DFT results

When Eu2Au2Al (P4/mbm) is calculated with PBE+U, the E<sub>form</sub> is -0.57 eV/atom.
When In3GaAl4O12 (R3) is calculated with LDA (remark: doubtful: it includes the strain energy of another functional's geometry), the E<sub>form</sub> is -2.79 eV/atom.